Calculations on fluorine at the boron position (F_B) (site 2 of 2) in ThCr2B6 (Immm) (F doping level: 5.56%) with PBEsol yield a density of states within about 0.4 eV of the Fermi energy of 0.462 states/eV per atom. With AM05, we obtain for rock salt SnP (remark: doubtful) a density of states within about 0.4 eV of the Fermi energy of 0.332 states/eV per atom. Calculations on a neutral vacant silicon site (Va_Si) (next to 4 Co, 2 Ni and 2 Si) in CoNiSi2 (Pmc21) (simulation box of 32 atoms) with r2SCAN yield a density of states within about 0.4 eV of the Fermi energy of 0.388 states/eV per atom. Calculations on L12 Pd3Au (Pm-3m) with PBE (remark: doubtful) yield a density of states within about 0.4 eV of the Fermi energy of 1.200 states/eV per atom.